Computed values

| Compound | System | Method | Remark | ΔE_seg of the lowest-energy segregation site vs. the most stable bulk Mo site (negative = favourable) [eV] |
|---|---|---|---|---|
| Zn impurity in a Σ3(110) twist boundary of BCC Mo | number of solute atoms per unit GB area = 1.19 nm⁻² | r2SCAN | this method missed its lab check | -0.15 |